ωB97M(2)//PBE0-D3(BJ) run on gas-phase reaction SnCl3(NH2) → SnCl2(NH2) + Cl finished: bond dissociation enthalpy (BDE) at 298 K = 356.2 kJ mol⁻¹
HSE06 on r2SCAN geometries run on amorphous In-Ga-Zn oxide (In:Ga:Zn = 5:1:6), Zn atom (bonded to 4 O; 3.88 Å from the defect) at an O vacancy holding two H (charge 0; as two H on metals; the missing O was bonded to 1 In, 1 Ga and 1 Zn; nearest metals Zn at 1.9 Å, Ga at 1.9 Å, In at 2.3 Å, Zn at 3.4 Å and Zn at 3.5 Å) (remark: such values missed their lab check; a learned potential made the glass) finished: C_Q (e²qQ/h) of ⁶⁷Zn = 35.1 MHz
r2SCAN+rVV10//rev-vdW-DF2 run on bond-breaking step that turns adsorbed CH₂CHC into adsorbed CHCHC plus hydrogen adatom on Al/Sc-terminated Al₃Sc(111) (remark: the same calculation in rev-vdW-DF2 missed its lab check) finished: E_TS − E_IS, with the adsorbed reactant as initial state = 0.57 eV
DFT-r2SCAN run on fcc Cu(111)/C/fcc Cu(111) junction with 12 C atoms per nm², stack order from bottom to top, close-packed directions parallel, twin-related electrodes (remark: an idealized interface; a lower structure may exist) finished: σ_Bader(C) = -5.2 e/nm²
transition-state theory on HSE06-D3(BJ)//r2SCAN+rVV10 run on amorphous SiO2 with 4.1 OH per nm², reaction [C5H8O2]H* + RuO4 → [C5H8O2]ORuO2(OH)* at a full inhibitor layer of pivalic acid (bound by tBuCOOH + OH* → C5H9O2* + H2O; 2.8 per nm²), 1.45 nm² cell, gas at 10 Pa (remark: not checked against measurements; one patch of a glass that a learned potential made; the slab has a lower form; with estimated vibrations) finished: activation energy for reaction out of the adsorbed state from the Arrhenius equation at 250 °C = 1.35 eV, lg(k/s⁻¹) for the reaction starting from the adsorbed state, 250 °C = -0.8, log10 of the rate constant of the reverse reaction in s⁻¹ at 250 °C = -12.8, log10 of the reactive sticking coefficient at 250 °C = -11.6
ωB97X-D3(BJ) run on transition structure for formation of NbHCl₄ and SiHCl₃ via gas-phase ligand exchange of NbCl₅ with SiH₂Cl₂, reaction path with spin multiplicity 1 finished: length of the developing silicon–chlorine bond = 2.25 Å, Mayer bond order of the incipient Si···Cl bond = 0.73
ωB97M-V/C-PCM//B3LYP-D4 run on aqueous cleavage of the Hf-O bond of Hf(OH)3-OTi(OH)3 (a cluster model of doped or mixed HfO2) by OH⁻, 3 extra explicit H2O, [etchant] = 1 M, hydrolysis pathway (remark: this method missed its lab check; the change with temperature is unreliable; the metal has fewer neighbors than in many solids, so may react far more easily than its film; the metal may hold too few waters; ωB97M-V's barriers on metals are below measured ones; forms with a further bridge, which can be much lower, were left out) finished: base-10 logarithm of the per-bond Eyring rate in s⁻¹ at 80 °C and an etchant concentration of 1 mol L⁻¹ = 0.1
rev-vdW-DF2 on r2SCAN+rVV10 geometries run on amorphous HfAl2O5, one H2O molecule, at one cell's lowest site, centred 2.1 Å from the nearest atom of the undisturbed glass, closest contact H to O 1.38 Å (remark: not checked against measurements; a learned potential made the glass; bonds of the glass change; for the intact gas, which may also react with the glass) finished: incorporation energy relative to the isolated gas species (negative if bound) = -0.16 eV
r2SCAN with a full core hole run on amorphous InGaZnO₄ with a low mass density of 4.75 g cm⁻³, O atom (neighbours Ga at 1.82 Å (which has 3 O), Zn at 1.94 Å (4 O), In at 2.07 Å (5 O); 2.84 Å from the defect) at an O vacancy (charge 0; the missing O was bonded to 2 In and 1 Ga; nearest metals In at 1.7 Å, Ga at 1.7 Å, In at 1.8 Å, Zn at 3.4 Å and In at 3.8 Å), broadening = 1 eV, energy calibrated to expt. ZnO peak (remark: not checked against measurements; a learned potential made the glass) finished: peak absorption cross section at the oxygen K edge (1st peak out of 4) = 0.90 Mb, O K-edge XANES peak height (absolute cross section, 2nd of 4 peaks) = 0.98 Mb, oxygen K-edge X-ray absorption cross section at peak 3 of 4 = 0.65 Mb, cross section at the 4th of 4 maxima in the O K-edge XANES = 0.53 Mb
DFT-r2SCAN run on amorphous indium zinc oxide with an atomic In:Zn ratio of 1:3, O atom (neighbours Zn at 1.90 Å (which has 3 O), Zn at 2.08 Å (4 O), Zn at 2.14 Å (4 O), In at 2.21 Å (5 O); 2.59 Å from the defect) at an O vacancy holding two H (charge +1; as two H on metals; the missing O was bonded to 2 In and 2 Zn; nearest metals Zn at 1.8 Å, Zn at 2.4 Å, In at 2.5 Å, In at 2.6 Å and Zn at 2.7 Å) (remark: a learned potential made the glass; the structure isn't a minimum in HSE06; this form is never the stable one in HSE06) finished: ¹⁷O isotropic hyperfine coupling constant = -8.8 MHz, ¹⁷O hyperfine tensor eigenvalue closest to zero = 4.1 MHz, principal ¹⁷O HFCC (middle in magnitude) = 4.6 MHz, largest-magnitude ¹⁷O A-tensor principal component = -35.3 MHz
ωB97M-V/SMD//B3LYP-D4 run on second transition state in the aqueous cleavage of the Si-O bond of SiF3-OSi(OH)3 (a cluster model of SiO2) by OH⁻ with N(CH3)4⁺, 3 further explicit waters, etchant at 1 mol/L, its parts already together, associative path; at this point: Si-O forms finished: Wiberg bond order (WBO) of the silicon–oxygen bond to the leaving group = 0.61, intrinsic atomic orbital partial charge on the central silicon atom = 1.98 e, IAO charge q(O) of the leaving atom = -1.04 e, WBI of the forming Si–O bond = 0.05
PBEsol on rescaled r2SCAN geometries run on TiSi₂ [Fddd], freestanding (010) thin film (t = 0.41 nm), cell axes a, b, c in order of increasing length, atomic layers: 6, termination: Si on both faces, unrelaxed outermost Si–Ti interlayer spacing: 0.72 Å (remark: partly reconstructed from the ideal cut) finished: density of states at the Fermi level = 0.437 states/(eV atom)
DD-r2SCAN run on monoclinic ZrO₂ [P2₁/c], mercury substitutional on zirconium (Hg_Zr), N↑ − N↓ equivalent to 0 μB at q = 0 and 1 μB at q = -1, higher-lying local minimum at q = -1 (remark: one charge is never the lowest (negative U); one vibration describes it poorly; such values missed their lab check) finished: S_HR in charge state 0, from the geometry of charge state -1 = 90, accepting-mode phonon energy ħΩ for charge state 0, along the 0/-1 configuration coordinate = 17 meV, S_HR in charge state -1, from the geometry of charge state 0 = 69, accepting-mode phonon energy ħΩ for charge state -1, along the 0/-1 configuration coordinate = 16 meV
DFT (LDA) run on wz-GaN with a cation-site Y concentration of 33.3%, (0001) film, equibiaxial strain -3%, one SQS realization (Ga₃₂Y₁₆N₄₈), single polarization domain (remark: the same calculation in r2SCAN+rVV10 missed its lab check) finished: clamped-film piezoelectric coefficient d33,f along the film normal = 3.87 pm/V
HSE06 on r2SCAN+rVV10 geometries run on polar o-ZrO₂ with 6.25% of the cations replaced by Ge, biaxially strained (+2%) (111) film, single Zr₃₀Ge₂O₆₄ SQS, coherent polarization reversal, O-crossing path through Pbcm (cation planes traversed) (remark: the polar phase is strongly distorted) finished: calculated band gap E_g (at the transition state) = 5.04 eV
ωB97M-V//ωB97X-D3(BJ) run on gas-phase ligand exchange Ru(Me-amd)2(CO)2 + BH3 → RuH(Me-amd)(CO)2 + BH2N(C(CH3)(NCH3))(CH3), Me-amd: N,N'-dimethylacetamidinate finished: κ_Eckart (highest TS, 100 °C) = 1, κ_Eckart (highest TS, 200 °C) = 1, κ_Eckart (highest TS, 300 °C) = 1, κ_Eckart (highest TS, 400 °C) = 1